At the HSE06+D3(BJ) level, an O dangling bond (backed by two Hf) with F in place of the O near the interface of amorphous HfO2 on monolayer WS2 (1.4 Å into the amorphous HfO2 from interface 2) (remark: one site in one model; shallow levels aren't counted) shows a q (stable for all E_F in the 1L-WS2 gap) of 0.00 e.